Calculated properties

SevenNet-0 (machine-learned potential) predicts that Sr2ZrSnO6 (space group C2/m) has a ΔHf of -2.8 eV per atom.
GGA-PBE gives InAlN2 (space group P3m1) a ΔHf of -0.5 eV per atom.
GGA-PBEsol gives VNbO4 (space group P-4m2) a ΔHf of -2.5 eV per atom.
GGA-PBEsol gives L11 NiCu (space group R-3m) a ΔHf of 0.0 eV per atom.
PBE+U predicts that Sr2CoTl2O6 (space group Cmce) has a ΔHf of -1.9 eV per atom.
rev-vdW-DF2 gives NbWS3Te (space group P3m1) a ΔHf of -0.8 eV per atom.
GGA-PBE predicts that In2GaAlO6 (space group P-6m2) has a ΔHf of -1.9 eV per atom.
r²SCAN gives HgP4 (space group P41212) a ΔHf of 0.1 eV per atom.
r2SCAN+D3(BJ) gives NdAuCd (space group P63/mmc) (remark: doubtful: it includes the strain energy of another functional's geometry) a ΔHf of -0.7 eV per atom.
GGA-PBE gives Hf2VS6 (space group P-3m1) (remark: doubtful: it includes the strain energy of another functional's geometry) a ΔHf of -1.3 eV per atom.
GGA-PBEsol gives Pt4AuCuSn2 (space group Amm2) a ΔHf of -0.3 eV per atom.
r²SCAN gives MnSiO3 (space group R-3) a ΔHf of -2.5 eV per atom. Experiment gives MnSiO3 (rhodonite, P-1) a formation enthalpy of -1319 kJ/mol, or -2.734 eV/atom (298.15 K).
GGA-PBEsol predicts that ordered InGa0.5Al0.5S3 (space group R3) has a ΔHf of -0.7 eV per atom.
DFT-LDA predicts that TiSiN2O (space group Cc) has a ΔHf of -2.0 eV per atom.
MACE-MPA-0 (machine-learned potential) gives MoSi (space group P213) a ΔHf of -0.4 eV per atom.
r²SCAN predicts that B2 CoFe (space group Pm-3m) (remark: doubtful: it includes the strain energy of another functional's geometry) has a ΔHf of -0.2 eV per atom.